Calculated properties

clean Al-terminated Pt2Al3(0001) surface (P-3m1), cut with its top layer 0.97 Å above the next (Pt) layer, primitive surface cell by PBEsol + SOC + Boltzmann transport (remark: the same calculation in r2SCAN missed its lab check on pure metals) -> diffuseness 1 - p of electron scattering (share of drift momentum lost, 0 if specular) 0.046, added resistivity times thickness per surface of a thick film 0.95 μΩ cm nm, diffuseness 1 - p of electron scattering (share of drift momentum lost, 0 if specular) (before relaxation) 0.046, added resistivity times thickness per surface of a thick film (if it were fully diffuse) 20.87 μΩ cm nm
bcc W(100) slab with one Ru adsorbate atom per surface supercell, 161 Å² surface cell by PBEsol + SOC + Boltzmann transport (remark: the same calculation in r2SCAN missed its lab check; the bare face reconstructs in this cell) -> diffuseness 1 - p of electron scattering (share of drift momentum lost, 0 if specular) 0.615, added resistivity times thickness per surface of a thick film 12.43 μΩ cm nm, diffuse-scattering cross-section per defect 30.9 Å², rise in resistivity times thickness over the clean surface's, scaled to one defect per nm² 6.24 μΩ cm nm
CsCl-type OsAl(110) with 7.9 O atoms per nm², deposited at random and annealed, mean of 2 samples, 102 Å² surface cell by r²SCAN + Boltzmann transport (remark: this method missed its lab check on pure metals; the bare face reconstructs in this cell) -> diffuseness 1 - p of electron scattering (share of drift momentum lost, 0 if specular) 0.659, added resistivity times thickness per surface of a thick film (averaged over current directions) 7.21 μΩ cm nm, added resistivity times thickness per surface of a thick film (current along [001]) 3.42 μΩ cm nm, added resistivity times thickness per surface of a thick film (current along [1-10]) 11.00 μΩ cm nm
thin RuO2 layer, melted and quenched, on top of an hcp-Ru(11-20) surface, layer of 41 atoms per nm², mean of 2 samples, 80 Å² surface cell by PBEsol + Boltzmann transport (remark: the same calculation in r2SCAN missed its lab check; a learned potential made the layer) -> diffuseness 1 - p of electron scattering (share of drift momentum lost, 0 if specular) 0.764, added resistivity times thickness per surface of a thick film (averaged over current directions) 5.91 μΩ cm nm, added resistivity times thickness per surface of a thick film (current along [0001]) 3.42 μΩ cm nm, added resistivity times thickness per surface of a thick film (current along [1-100]) 8.41 μΩ cm nm